Simulation summary

At the r2SCAN+rVV10 level, single V adatom on a free-standing h-BN monolayer containing a single N vacancy (at the highest point of the minimum-energy path through the sheet) (remark: the top is a crossing of two electronic states) shows a Δz from the sheet mid-plane (positive upward) of -0.54 Å, a q_Bader(V) of 1.16 e, a Hirshfeld magnetic moment of V of 1.25 μ_B, a spin moment of the whole cell (N↑ − N↓) of 2 μ_B, a nearest-neighbour V–B distance of 1.87 Å and a nearest-neighbour V–N distance of 1.87 Å.

At the r2SCAN+rVV10 level, Y adatom on free-standing 1L 1H-MoS₂ with a V_Mo + 3V_S defect complex of adjacent sites, cut from the upper face (adsorption geometry, approach from the underside) (remark: this method missed its lab check) shows a Δz from the sheet mid-plane (positive upward) of -1.55 Å.

According to r2SCAN+rVV10, Sc single atom on defective free-standing 1H-WSe₂ monolayer with one missing W atom (at the lowest-energy site) has a Δz from the sheet mid-plane (positive upward) of 0.00 Å, a q_Bader(Sc) of 1.63 e, a nearest-neighbour Sc–Se distance of 2.63 Å and a nearest-neighbour Sc–W distance of 3.39 Å.

At the r2SCAN+rVV10 level, h-BN monolayer, free-standing, with a 21.8° tilt grain boundary of 5- and 7-membered rings with like-atom B-B bonds, and one Ag atom (adsorption geometry, approach from the underside) (remark: this method missed its lab check) shows a Δz from the sheet mid-plane (positive upward) of -2.36 Å.

According to r2SCAN+rVV10, one He atom on free-standing monolayer h-BN with a ten-atom hole (two fused rings) whose 8 rim atoms each carry one H (the relaxed defect's two sides differ, and one is called the upper, in its physisorption well on the upper side) has a height above the sheet's mid-plane of 1.98 Å, an in-plane distance from the defect centre of 0.68 Å, a q_Bader(He) of -0.01 e, a d_min(guest He–sheet H) of 2.83 Å, a d_min(guest He–sheet N) of 3.37 Å and a d_min(guest He–sheet B) of 3.65 Å.

According to r2SCAN+rVV10, single Mo atom on suspended single-layer 1T-HfSe₂ with one V_Se in the top face (adsorption geometry, approach from the underside) (remark: this method missed its lab check) has a Δz from the sheet mid-plane (positive upward) of -1.75 Å.

According to r2SCAN+rVV10, Cr adatom on free-standing 1L 1H-WS₂ with a V_W + 3V_S defect complex of adjacent sites, cut from the upper face (adsorption geometry, approach from the underside) (remark: this method missed its lab check) has a Δz from the sheet mid-plane (positive upward) of -0.34 Å.

At the r2SCAN+rVV10 level, GaS monolayer, free-standing, with one top-side S point vacancy and one Al atom (adsorption geometry, approach from the underside) (remark: this method missed its lab check) shows a Δz from the sheet mid-plane (positive upward) of -4.14 Å.

At the r2SCAN+rVV10 level, single Pt atom on suspended single-layer 1T-SnS₂ with one V_S in the top face (at the lowest-energy site) shows a Δz from the sheet mid-plane (positive upward) of -0.65 Å, a q_Bader(Pt) of -0.34 e, a Hirshfeld magnetic moment of Pt of 0.00 μ_B, a spin moment of the whole cell (N↑ − N↓) of 0 μ_B, a nearest-neighbour Pt–S distance of 2.48 Å and a nearest-neighbour Pt–Sn distance of 2.52 Å.

According to r2SCAN+rVV10, one Ir atom on free-standing monolayer 1H-MoSe2 with O in place of one Se of the upper face (at the transition state for passing through) has a Δz from the sheet mid-plane (positive upward) of 0.76 Å, a q_Bader(Ir) of -0.25 e, a Hirshfeld magnetic moment of Ir of 0.00 μ_B, a spin moment of the whole cell (N↑ − N↓) of 1 μ_B, a nearest-neighbour Ir–Mo distance of 2.35 Å and a nearest-neighbour Ir–Se distance of 2.39 Å.

At the r2SCAN+rVV10 level, free-standing monolayer h-BN with a Stone-Wales defect and one adsorbed Pd atom (at the lowest-energy site) (remark: the atom heals the defect) shows a Δz from the sheet mid-plane (positive upward) of 2.09 Å, a q_Bader(Pd) of 0.06 e, a Hirshfeld magnetic moment of Pd of 0.00 μ_B, a spin moment of the whole cell (N↑ − N↓) of 0 μ_B and a nearest-neighbour Pd–N distance of 2.12 Å.

According to rev-vdW-DF2, one Sc atom on free-standing monolayer 1H-TaS2 with one S vacancy in the upper face (at the transition state for passing through) has a Δz from the sheet mid-plane (positive upward) of -0.17 Å, a q_Bader(Sc) of 1.56 e, a Hirshfeld magnetic moment of Sc of 0.00 μ_B, a spin moment of the whole cell (N↑ − N↓) of 0 μ_B, a nearest-neighbour Sc–S distance of 2.39 Å and a nearest-neighbour Sc–Ta distance of 3.03 Å.

According to r2SCAN+rVV10, single Cr atom on suspended single-layer 1T-TiS₂ with one V_S in the top face (landing site when arriving from above) (remark: this method missed its lab check) has a Δz from the sheet mid-plane (positive upward) of 2.11 Å.

At the r2SCAN+rVV10 level, one Br atom on free-standing monolayer h-BN with a single N vacancy (the relaxed defect's two sides differ, and one is called the upper, where it lands from below) shows a height above the sheet's mid-plane of -2.37 Å, a q_Bader(Br) of -0.63 e, a magnetic moment in the PAW sphere of Br of 0.00 μB, a d_min(guest Br–sheet B) of 2.00 Å, a maximum displacement of the membrane atoms of 1.06 Å and a magnetic moment from the integrated net spin density of 0.00 μ_B.

At the r2SCAN+rVV10 level, InSe monolayer, free-standing, with one top-side Se point vacancy and one Bi atom (adsorption geometry, approach from the underside) (remark: this method missed its lab check) shows a Δz from the sheet mid-plane (positive upward) of -4.06 Å.

At the r2SCAN+rVV10 level, Mn adatom on free-standing 1L 1H-WSe₂ with a V_W + 3V_Se defect complex of adjacent sites, cut from the upper face (at the highest point of the minimum-energy path through the sheet) shows a Δz from the sheet mid-plane (positive upward) of -0.11 Å, a q_Bader(Mn) of 0.78 e, a Hirshfeld magnetic moment of Mn of 3.68 μ_B, a spin moment of the whole cell (N↑ − N↓) of 3 μ_B, a nearest-neighbour Mn–Se distance of 2.37 Å and a nearest-neighbour Mn–W distance of 2.83 Å.

At the r2SCAN+rVV10 level, one Li atom on free-standing monolayer h-BN with a 21.8° tilt boundary of pentagons and heptagons, with B-B bonds (at the transition state for passing through) shows a Δz from the sheet mid-plane (positive upward) of 0.12 Å, a q_Bader(Li) of 0.83 e, a Hirshfeld magnetic moment of Li of 0.06 μ_B, a spin moment of the whole cell (N↑ − N↓) of 1 μ_B, a nearest-neighbour Li–N distance of 1.67 Å and a nearest-neighbour Li–B distance of 1.75 Å.

According to rev-vdW-DF2, Zr/1H-NbS₂ monolayer with one upper-face S monovacancy (one Zr atom, no substrate) (at the highest point of the minimum-energy path through the sheet) has a Δz from the sheet mid-plane (positive upward) of 2.31 Å, a q_Bader(Zr) of 1.72 e, a Hirshfeld magnetic moment of Zr of 0.00 μ_B, a spin moment of the whole cell (N↑ − N↓) of 0 μ_B, a nearest-neighbour Zr–S distance of 2.43 Å and a nearest-neighbour Zr–Nb distance of 2.91 Å.

According to r2SCAN+rVV10, GaSe monolayer, free-standing, with one top-side Se point vacancy and one Sb atom (landing site when arriving from above) (remark: this method missed its lab check) has a Δz from the sheet mid-plane (positive upward) of 2.30 Å.

According to rev-vdW-DF2, one Fe atom on free-standing monolayer 1H-NbS2 with one S vacancy in the upper face (at the transition state for passing through) has a Δz from the sheet mid-plane (positive upward) of 0.15 Å, a q_Bader(Fe) of 0.29 e, a Hirshfeld magnetic moment of Fe of 0.00 μ_B, a spin moment of the whole cell (N↑ − N↓) of 0 μ_B, a nearest-neighbour Fe–S distance of 2.20 Å and a nearest-neighbour Fe–Nb distance of 2.30 Å.

At the r2SCAN+rVV10 level, In adatom on free-standing 1L 1H-WSe₂ with a V_W + 3V_Se defect complex of adjacent sites, cut from the upper face (at the lowest-energy site) shows a Δz from the sheet mid-plane (positive upward) of 0.61 Å, a q_Bader(In) of 0.56 e, a Hirshfeld magnetic moment of In of 0.02 μ_B, a spin moment of the whole cell (N↑ − N↓) of 1 μ_B, a nearest-neighbour In–Se distance of 2.60 Å and a nearest-neighbour In–W distance of 2.79 Å.

At the r2SCAN+rVV10 level, one Cu atom on free-standing monolayer 1T-SnS2 with one S vacancy in the upper face (where it lands from below) (remark: this method missed its lab check) shows a Δz from the sheet mid-plane (positive upward) of -1.89 Å.

According to r2SCAN+rVV10, single Na atom on unsupported 1H-phase MoS₂ monolayer with one substitutional O at an upper-face S site (landing site when arriving from above) (remark: this method missed its lab check) has a Δz from the sheet mid-plane (positive upward) of 3.13 Å.

At the r2SCAN+rVV10 level, InSe monolayer, free-standing, with one top-side Se point vacancy and one Sb atom (at the highest point of the minimum-energy path through the sheet) shows a Δz from the sheet mid-plane (positive upward) of -2.27 Å, a q_Bader(Sb) of -0.09 e, a Hirshfeld magnetic moment of Sb of 0.14 μ_B, a spin moment of the whole cell (N↑ − N↓) of 1 μ_B, a nearest-neighbour Sb–Se distance of 2.54 Å and a nearest-neighbour Sb–In distance of 2.74 Å.